Calculated properties

crystal	space group	case	functional	calculated largest spacing between adjacent energy levels near the Fermi level [eV]	calculated energy separation between the highest filled and lowest empty states [eV]
magnesium iron fluoride MgFeF4	C2/c	Cl_{F} (next to 1 Fe and 2 Mg), substituted fraction x = 1/16	PBEsol	1.271	0.101
Fe2Ge3	P-4c2	-	HSEsol	0.604	0.604
ordered GaP0.4As0.4Sb0.2	C2	In_{Ga} (next to 2 As and 2 P), substituted fraction x = 1/15	rMS-RPBEl	0.970	0.970
ordered In0.5Al0.5As0.5Sb0.5	Pm	-	r2SCAN	0.656	0.656